First-principles data

Calculations on Pu2O2(CN2) (No. 164) with DFT-r2SCAN yield a shortest C–N bond length of 1.23 Å and a shortest Pu–O bond length of 2.33 Å.